Calculations on V_O defect in amorphous InGaZnO$_4$ generated with a cooling rate of 3 K/ps (sample #3, 168 atoms) with HSE06 + transition-state theory with r²SCAN prefactors (remark: a learned potential made the glass; not checked against measurements) yield a diffusion activation energy of the defect (charge state +2, 100–400 °C) of 1.31 eV and a common logarithm of the pre-exponential diffusion constant D₀ in cm² s⁻¹, charge state +2, 100 to 400 °C of -1.2.